Computed values

Rb$_{2}$MnBr$_{4}$ [Fmmm] (-1% uniaxial strain along [001]) was studied in SevenNet-l3i5 (machine-learned potential), where its energy relative to the unstrained cell equals 0.291 meV/atom and its uniaxial stress, positive in tension equals -0.264 GPa.
RuIrNi$_{2}$Al$_{4}$ [Pmm2] (+1.5% biaxial strain in the (001) plane) was studied in r2SCAN, where its energy relative to the unstrained cell equals 6.691 meV/atom and its mean in-plane stress, positive in tension equals 5.519 GPa.
Within LDA+U, rocksalt ZnO [Fm$\bar{3}$m] (+0.75% uniaxial strain along [001]) is found to have an energy relative to the unstrained cell of 0.210 meV/atom and a uniaxial stress, positive in tension of 1.319 GPa.
Within PET-OMAD-S+D3(BJ) (machine-learned potential), Sr$_{3}$V$_{2}$O$_{8}$ [C2] (-0.8% biaxial strain in the (001) plane) is found to have an energy relative to the unstrained cell of 0.792 meV/atom and a mean in-plane stress, positive in tension of -1.192 GPa.